With SevenNet-0 (machine-learned potential), we obtain for CuMn2O3 [I4/mmm] an isotropic shear modulus μ (Hill approximation) of 33.16 GPa, an E_Hill of 92.25 GPa, a single-crystal elastic constant C11 of 242.8 GPa, a single-crystal elastic constant C12 of 115.7 GPa, a single-crystal elastic constant C13 of 132.7 GPa and a single-crystal elastic constant C33 of 129.4 GPa. Calculations on ZnSnPSb [Pmm2] with MACE-MPA-0 (machine-learned potential) yield an isotropic shear modulus μ (Hill approximation) of 19.78 GPa, an E_Hill of 52.94 GPa, an isotropic Poisson ratio (VRH) of 0.338, a longitudinal sound speed in the polycrystalline material of 3.990 km/s, a transverse sound velocity v_t of the polycrystalline aggregate of 1.972 km/s and a Debye temperature from elastic constants of 218.4 K. Calculations on PdNi7 [P2/m] with MACE-MPA-0 (machine-learned potential) yield an isotropic shear modulus μ (Hill approximation) of 90.28 GPa, an E_Hill of 236.6 GPa, an isotropic Poisson ratio (VRH) of 0.310, a longitudinal sound speed in the polycrystalline material of 5.944 km/s, a transverse sound velocity v_t of the polycrystalline aggregate of 3.118 km/s and a Debye temperature from elastic constants of 459.1 K. With LDA, we obtain for SnSi5 [P3m1] (keeping the GeSi5 lattice) an isotropic shear modulus μ (Hill approximation) of 48.84 GPa, an E_Hill of 128.2 GPa, a single-crystal elastic constant C11 of 179.2 GPa, a single-crystal elastic constant C12 of 88.97 GPa, a single-crystal elastic constant C13 of 69.18 GPa and a single-crystal elastic constant C33 of 211.0 GPa.